We ran RPBE//r2SCAN+rVV10 on the etch step (*O)Si(OH)3 + HCOOH(g) → *OH + Si(OCHO)(OH)3(g) (HCOOH breaking the last Si-O back bond; once the site has reacted with 2 H2O) on noncrystalline SiO2 surface with 4.1 OH per 100 Å² (at the Si atom initially coordinated to four O atoms at 1.61, 1.61, 1.63 and 1.65 Å, breaking the 1.63 Å bond, 1.45 nm² supercell) (remark: r2SCAN+rVV10 missed its lab check on barriers; a higher saddle may lie on the way; one patch of a glass that a learned potential made; one site of one small amorphous model; the surface is metastable, as it has a lower form) and found that its E_act (adsorbed reactants → TS) is 2.33 eV, its relative TS energy (separated reactants = 0) is 2.16 eV, its reverse activation energy relative to the adsorbed products is 2.19 eV and its max(E_later − E_earlier) over all pairs of states on the reaction pathway, desorption included is 2.33 eV.